Calculated properties

1. substrate-free HfO₂ film 4 cation layers thick, cut parallel to the (001) plane of the tetragonal P42/nmc crystal, 2 adsorbed H₂O per face per 25 Å² surface unit cell, indices based on a 3.6 × 3.6 × 5.2 Å unit cell: LDA on r2SCAN+rVV10 geometries (remark: the same calculation in r2SCAN+rVV10 missed its lab check; the film left that phase as it relaxed, and what it became depends on the search) E_ads per H₂O on the clean slab (negative if exothermic) -1.868 eV
2. Pca2_1 Hf₀.₅Zr₀.₅O₂ (101) slab in vacuum (8 cation layers), polarization along the c axis, alternating Hf/Zr layers, coverage of 5 H₂O per 37 Å² on each surface: one-shot HSE06 on r2SCAN+rVV10 orbitals and geometries (remark: the same calculation in r2SCAN+rVV10 missed its lab check; includes the effect of the field from its faces' net charge) E_ads per H₂O on the clean slab (negative if exothermic) -1.038 eV
3. Pca2_1 ZrO₂ (101) slab in vacuum (12 cation layers), polar axis along c, 1×2 supercell, 1 O²⁻ transferred from the negative to the positive surface per 74 Å²: LDA on r2SCAN+rVV10 geometries (remark: not checked against measurements; rough, as the bare film leaves this phase) per-pair energy of adding charges to the surfaces of the bare film (negative means energetically favourable) -0.751 eV